- rhombohedral GeSiC2 (No. 160), uniaxial strain ∥ [0001]: -1%: B3LYP calculated energy gap 1.92 eV
- orthorhombic WPt (No. 51): HSE transverse wave speed cT in a polycrystalline solid 2.879 km s⁻¹, elastic Debye temperature θD 386.3 K